[r²SCAN] CsPSSe2 (Immm), (110) surface, 11.4 Å film: E_surf = 0.08 J m⁻²
[PET-OMat-S (machine-learned potential)] AgAuPdSn (110) (F-43m, No. 216), 9.2 Å thin film (remark: doubtful: the cells may differ in a second way, such as a distortion that only some of them made, so their differences needn't come from the stated change): E_surf = 0.63 J m⁻²
[EAM (force field)] MoPt5 (010) (Cmmm, No. 65), 5.9 Å thin film: E_surf = 2.09 J m⁻²
[HSE06] Ti3Zn2Ga (110) (P4/mmm, No. 123), 4.0 Å thin film (remark: doubtful: it includes the strain energy of another functional's geometry): E_surf = 1.76 J m⁻²
[PBEsol] CrRh2 (P-62m), (10-10) surface, 6.1 Å film: E_surf = 2.77 J m⁻²
[HSE12] Sc2W2C3 (001) (C2/m, No. 12), 10.3 Å thin film (remark: doubtful: it includes the strain energy of another functional's geometry): E_surf = 2.48 J m⁻²
[LDA (VWN)] GaAlNSb (010) (Cc, No. 9), 3.7 Å thin film (remark: doubtful: it includes the strain energy of another functional's geometry): E_surf = 0.44 J m⁻²
[PBEsol+SOC] HfPo (Fm-3m), (001) surface, 8.9 Å film (remark: doubtful: it includes the strain energy of another functional's geometry): E_surf = 0.35 J m⁻²
[SevenNet-l3i5 (machine-learned potential)] MgLa2MnO6 (R-3), (11-20) surface, 11.0 Å film: E_surf = 0.96 J m⁻²
[SevenNet-l3i5 (machine-learned potential)] Ti3Ni (Cmcm), (001) surface, 4.1 Å film: E_surf = 1.18 J m⁻²
[HSE06] InGaTe3 (001) (P21/c, No. 14), 16.6 Å thin film: E_surf = 0.25 J m⁻²
[PBEsol] Au2In2SnBi (11-20) (R3m, No. 160), 9.3 Å thin film: E_surf = 0.63 J m⁻²